With hybrid DFT (HSE06), we obtain for wurtzite ZnO with Mg on 8.33% of the cation sites (stress-free, one quasi-random Zn44Mg4O48 cell) (remark: the same calculation in r2SCAN+rVV10 missed its lab check) an optical dielectric constant normal to the c-axis of 3.62 and an ε_zz^∞ (z ∥ c) of 3.67. Calculations on wurtzite AlN with Be on 25% of the cation sites and Hf on 25% of the cation sites (stress-free, one quasi-random Al24Be12Hf12N48 cell) with DFT (r2SCAN) (remark: the same calculation in r2SCAN+rVV10 missed its lab check) yield an optical dielectric constant normal to the c-axis of 5.14 and an ε_zz^∞ (z ∥ c) of 5.42. With DFT (LDA), we obtain for Mg/Ta co-substituted wurtzite GaN with cation-site fractions of 25% Mg and 12.5% Ta (cell and ions relaxed to zero stress, single Ga30Mg12Ta6N48 SQS cell) (remark: the same calculation in r2SCAN+rVV10 missed its lab check) an optical dielectric constant normal to the c-axis of 5.93 and an ε_zz^∞ (z ∥ c) of 6.21. Calculations on wurtzite Al0.83Sc0.17N with compensating vacancies on 2.08% of the cation sites and compensating vacancies on 2.08% of the N sites (stress-free, one quasi-random Al39Sc8N47 cell) with DFT (r2SCAN) (remark: the same calculation in r2SCAN+rVV10 missed its lab check) yield an optical dielectric constant normal to the c-axis of 4.66 and an ε_zz^∞ (z ∥ c) of 4.86. Calculations on wurtzite AlN with Ti on 8.33% of the cation sites and C on 8.33% of the anion sites (stress-free, one quasi-random Al44Ti4C4N44 cell) with DFT-PBEsol (remark: the same calculation in r2SCAN+rVV10 missed its lab check) yield an optical dielectric constant normal to the c-axis of 5.11 and an ε_zz^∞ (z ∥ c) of 5.50. With DFT (r2SCAN), we obtain for Li/Ga co-substituted wurtzite ZnO with cation-site fractions of 8.33% Li and 8.33% Ga (cell and ions relaxed to zero stress, single Zn40Li4Ga4O48 SQS cell) (remark: the same calculation in r2SCAN+rVV10 missed its lab check) an optical dielectric constant normal to the c-axis of 4.15 and an ε_zz^∞ (z ∥ c) of 4.21. With DFT (LDA), we obtain for Y-doped wurtzite Al0.75Sc0.25N with Y on 8.33% of cation sites ((0001)-oriented film at -1% biaxial strain, single Al32Sc12Y4N48 special quasirandom structure) (remark: the same calculation in r2SCAN+rVV10 missed its lab check) an optical dielectric constant normal to the c-axis of 5.43 and an ε_zz^∞ (z ∥ c) of 5.65. With DFT (LDA), we obtain for wurtzite GaN with Sc on 33.3% of the cation sites (stress-free, one quasi-random Ga32Sc16N48 cell) (remark: the same calculation in r2SCAN+rVV10 missed its lab check) an optical dielectric constant normal to the c-axis of 6.15 and an ε_zz^∞ (z ∥ c) of 6.36.